First-principles data

formula & symmetry & system & method & remark & quadrupole coupling eQVzz/h of ⁷³Ge [MHz] & net spin on the atom (in its Voronoi cell) [electrons] \\
\hline
monoclinic ZrO2 & P21/c & Ge on Zr's site next to interstitial F, charge 0, spin 1/2, about C1 symmetry, nucleus: Ge with 4 O at 1.80 to 1.83 Å, part of the defect, 3.57 Å from the atom with the most spin & r2SCAN on HSE06 geometries & a lower, rearranged state exists & -31.6 & 0.000 \\